Computed values

Within r2SCAN+rVV10, MgLaTe₂ (Amm2, #38) is found to have a net moment of 0.00 μB per atom.
Within r2SCAN meta-GGA, NiCrP₂ (Pmc2₁, #26) is found to have a net moment of 0.00 μB per atom.
La2Co3Ni (R-3m) was studied in r2SCAN meta-GGA, where its net moment equals 0.00 μB per atom.
Pu3PbH (Pm-3m) was studied in r2SCAN meta-GGA, where its net moment equals 3.77 μB per atom.